DFT results

rhombohedral CuNiRu₂ (R3̄m, rhombohedral); HSE06 hybrid DFT; volume per atom: 12.4 A^3/atom
trigonal Cd₃HgSeTe₃ (P3m1, trigonal); PET-OMAD-S+D3(BJ) (machine-learned potential); volume per atom: 31.6 A^3/atom